[ωB97M-V//ωB97X-D3(BJ)] gas-phase dissociative ionization e⁻ + SbCl3(NMe3) → SbCl3 + NMe3⁺ + 2 e⁻ (remark: not checked against measurements): thermochemical onset at 0 K = 8.36 eV
[DD-PBE0 on HSE06 geometries] β-Ga2O3 [No. 12], Fe replacing Ga neighboring Mg replacing Ga, charge +1, spin 3/2, on the Ga site with 6 O at a mean 2.00 Å and the Ga site with 6 O at a mean 2.00 Å, about C1 symmetry, nucleus: Ga with 6 O at 1.92 to 2.12 Å, 3.09 Å from the atom with the most spin (remark: the ground state is unsure): ⁶⁹Ga nuclear quadrupole coupling eQV_zz/h = 18.0 MHz, Voronoi spin population of the atom = 0.003 electrons
[RPBE//rev-vdW-DF2] H elimination from adsorbed cyclo[CCHCHCHCH] to cyclo[CCCHCHCH]* and H* on the η2-CuAl(001) surface terminated by both Al and Cu (axes b < c < a): Ea from the adsorbed reactant = 1.91 eV
[r²SCAN+rVV10] bixbyite In2O3(111) fluorinated to 10.1 F nm⁻², etch step *InF3 + HF(g) → *InF3-F + H (on 1 O) (HF splitting its H-F bond), at a site with one In that starts bonded to O at 2.09, O at 2.17, O at 2.29, F at 2.11, F at 2.16 and F at 2.24 Å, 1.78 nm² cell (remark: not checked against measurements; a surface atom is also pulled from its site; the surface has many forms, and lower ones may exist): energy of the product state with respect to the non-interacting reactants = -0.32 eV
[RPBE ΔSCF on r²SCAN+rVV10 geometries] (111)-oriented TiN with one NH on every N site of the next growth layer, surface Ti atom (bonded to 3 N, and to 2 F of the adsorbate; 1.0 Å above the adsorbate-free surface's top heavy atom) beside reacted XeF2 (split into Xe (with no bond to the surface) and 2 × F (on Ti)), coverage 1.08 per nm² (remark: its lab check passed, but had no case like this; an idealized termination; other products may be lower): Ti 2p3/2 core-level shift with respect to the substrate line = 1.36 eV
[r²SCAN+rVV10] adsorbed niobium cluster of 3 atoms on clean TiC(100), lowest form found, unreacted with the surface (remark: this method missed its lab check; rests on an intact structure that is metastable against reacting with the surface): energy gain per atom on clustering of isolated adatoms (positive if clustering is favourable) = 0.72 eV, dissociation energy for loss of one atom as an isolated adatom = 1.41 eV, excess energy per atom relative to the bulk metal = 1.49 eV, Eb = (E_slab + n E_atom − E_cluster/slab)/n = 5.27 eV
[DFT-HSE06] GaAs, Se replacing As neighboring a Ga monovacancy, charge -1, spin 1/2, about Cs symmetry, nucleus: As with 4 Ga at 2.45 to 2.49 Å, 4.17 Å from the atom with the most spin, mean of 2 alike (remark: probably depends on the cell's size): arsenic-75 quadrupolar coupling constant CQ = 15.4 MHz, EFG asymmetry parameter η = 0.69, Voronoi spin population of the atom = 0.041 electrons, integrated s spin density inside the atomic PAW sphere = 0.001 electrons, atomic p spin population ρp (PAW sphere) = 0.024 electrons
[LC-ωPBE-D3(BJ)/SMD//B3LYP-D4 with no outer waters] aqueous complex formation ([Cu(H2O)6]^2+ + C5H8NO2^- = [Cu(C5H8NO2)(H2O)4]^+ + 2 H2O), ligand, in any protonation state: L-prolinate (remark: the same calculation in ωB97M-V/SMD missed its lab check; the method's mean absolute error on like measurements is 10.4 log units): log10 of the stability constant at 25 °C = 21.5
[DFT-HSE06] O vacancy near the amorphous SiO2/β-Ga2O3(-201) interface, 3.7 Å into the β-Ga2O3 from interface 1, at a site bonded to 3 Ga (remark: one site in one model; this method missed its lab check): isotropic Ga-69 hyperfine coupling constant of the atom with the largest spin density, charge state +1 = 1280.5 MHz
[RPBE] one Cu adatom at the A step of Zr(0001), the step with a square microfacet (remark: the same calculation in r2SCAN+rVV10 missed its lab check on metal adatoms; the slab's magnetism may be an artefact): E_ads(step foot) relative to the gas-phase atom (negative = exothermic) = -3.531 eV
[DFT-r2SCAN] amorphous indium zinc oxide with an atomic In:Zn ratio of 1:2, In atom (bonded to 6 O; 2.61 Å from the defect) at interstitial H (charge +1; as a hydroxyl; nearest metals Zn at 2.3 Å, In at 2.5 Å, In at 2.6 Å, In at 2.8 Å and In at 2.9 Å) (remark: not checked against measurements; a learned potential made the glass; without the cell's charged background, about 0.2 eV higher per unit of positive charge; with the core hole its sign may differ): In 1s binding energy shift in the initial-state approximation, relative to the In mean in the pristine film = 0.02 eV, In 1s binding energy shift in the initial-state approximation, relative to the same atom without the defect = 0.15 eV
[DFT-PBEsol] isolated Fe adatom at a close-packed step edge of Au(100) (remark: the same calculation in r2SCAN+rVV10 missed its lab check on metal adatoms): E_ads(step foot) relative to the gas-phase atom (negative = exothermic) = -4.244 eV
[RPBE on rescaled rev-vdW-DF2 geometries] inward diffusion of F at the Mo(100) surface, 1.3 F atoms/nm², from its most stable site on the surface to that up to 2.15 Å deep (remark: not checked against measurements): overall activation energy (no ZPE) = 5.79 eV
[r²SCAN on r²SCAN+rVV10 geometries] a-SiOCN containing 11 at.% H (Si40O40N18C10H14 cell), reaction Si-N + H2S → Si-SH + H-N of one molecule with one Si-N bond, lowest found in a search over such bonds (remark: the same calculation in r2SCAN+rVV10 missed its lab check on reaction energies; the glass is a bond-switching model): ΔEr with respect to the isolated gas molecule and the empty glass host (exothermic if < 0) = -0.40 eV
[DFT-r2SCAN] SiO2 on Si0.5Ge0.5(001) with the in-plane lattice parameter of the Si0.5Ge0.5 fixed to that of Si, Si dangling bond (backed by two Si and one Ge, a model of the Pb1 centre) near the interface, 1.0 Å into the Si0.5Ge0.5 from interface 1, total charge -1, reaction: Si-H + H in a bond of the channel → bare Si + H2 (remark: one path at one site in one model; the bonds that change differ from those named; the products have a lower arrangement; the same calculation in HSE06 missed its lab check): reverse barrier = 1.00 eV, energy of reaction (final minus initial state) = 0.14 eV
[PBEsol ΔSCF on HSE06 geometries] Al2O3 on cation-terminated In0.5Ga0.5As(001), added O atom (bonded to 1 H at 0.96 Å and 1 Ga at 1.83 Å with an angle of 110°; 0.3 Å into the amorphous Al2O3 from the interface) at a Ga dangling bond (backed by two As and one O) with added OH (charge 0; 0.2 Å into the amorphous Al2O3 from the interface) in a stack (remark: atoms' shifts narrowly missed their lab check; one small model of the interface; the alloy is an ordered stand-in): O 1s core-electron binding energy shift (ΔCEBE), zeroed at the interior average of the amorphous Al2O3 film without the defect = -0.66 eV, oxygen 1s chemical shift excluding final-state screening, referred to the average photoemission line inside the amorphous Al2O3 film without the defect = 0.14 eV, O 1s binding energy shift arising from final-state effects, relative to the average line inside the amorphous Al2O3 in the absence of the defect = -0.80 eV
[r²SCAN molecular dynamics] single free-standing layer of hexagonal BN, recoil ejection of B from the surface, kick 25° from the outward normal at a random open azimuth to the B atom, which has 3 B-N bonds to the surface and is outermost, 4.06 nm² cell at 0 K, one trajectory after a recoil of 21.0 eV: instantaneous restoring force experienced by B at time 38.08 fs = 0.97 eV/Å, instantaneous restoring force experienced by B at time 50.62 fs = 0.37 eV/Å
[LAK on r²SCAN geometries] Ge-substituted BP (F-43m, P-site dopant fraction 6.25%, dopant concentration 2.7×10²¹ cm⁻³), periodic array of neutral dopants, at the undoped r2SCAN lattice, no spin-orbit coupling (remark: not checked against measurements): Fermi level position below the valence band maximum of the undoped host at the same hole concentration with a jellium background = 0.554 eV
[HSE06 at r²SCAN's lattice] bixbyite Y2O3, Al replacing Y neighboring the O self-interstitial, charge -2, C1 symmetry, local vibrational mode: the 2nd highest of 5, mainly a stretch of O-Al (remark: its lab check passed, but had no case like this): harmonic frequency ω = 712 cm⁻¹
[r²SCAN+rVV10] polar orthorhombic (Pca21) HfO2 with Sr on 3.12% of the cation sites and compensating vacancies on 1.56% of the O sites, (001) film at +2% biaxial strain, one quasi-random Hf31SrO63 cell, uniform polarization reversal with the polar and spacer layers swapping roles (remark: this method missed its lab check; the path passes a structure below both polar states; real films switch at far lower fields): forward intrinsic coercive field (maximum-slope estimate from the switching path) = 20.2 MV/cm, intrinsic switching field from the maximum slope of the energy path, backward = 14.2 MV/cm
[rev-vdW-DF2] SH/H-terminated Ge(100)-(2×1) (one of each per dimer, all SH on the same side of the dimer row), band of the S-H stretch of weakly hydrogen-bonded SH bonded to Ge (one mode per cell) at the reacting site before the step S-H* + HfCl4 → S-HfCl3* + HCl, 1.3 nm² cell: average length of the bonds undergoing the stretching vibration = 1.365 Å
[BEEF-vdW on rescaled rev-vdW-DF2 geometries] substitutional H on one Si site 2.7 Å below the Si-terminated IrSi(011) surface, axes b < a < c (remark: the same calculation in rev-vdW-DF2 missed its lab check on pure metals): E_f(H_Si) with μ_H = ½ E(H2, g) and μ_Si from bulk Si = 2.87 eV
[r²SCAN ΔSCF] amorphous In-Ga-Zn oxide (In:Ga:Zn = 10:1:1), random atom, defect-free (remark: not checked against measurements; a learned potential made the glass): O 1s XPS binding-energy shift from the element's average in the defect-free film (mean over the 14 sites 3-fold coordinated by In) = -0.32 eV, O 1s XPS binding energy shift from the oxygen average of the defect-free film, mean of the 7 sites coordinated to 3 In and 1 Ga = 0.22 eV, O 1s XPS binding energy shift from the oxygen average of the defect-free film, mean of the 6 sites coordinated to 3 In and 1 Zn = 0.22 eV, O 1s XPS binding-energy shift from the element's average in the defect-free film (mean over the 19 sites 4-fold coordinated by In) = 0.09 eV, average Zn 2p chemical shift from the mean zinc binding energy in the defect-free film (14 sites) = -0.05 eV, XPS binding-energy shift of Zn 2p from the zinc average in the defect-free film (lowest value among 14 sites) = -0.55 eV
[HISS] HfO2/GaN(0001) interface with a nearby oxygen vacancy, 3.7 Å into the amorphous HfO2 from interface 1, the Ga face, (0001), of GaN against HfO2, at a site bonded to 3 Hf, Fermi level at the VBM of GaN, against O2 molecules (remark: one site in one model; not converged with the cell's size; not checked against measurements): E_f (q = +1) = 1.94 eV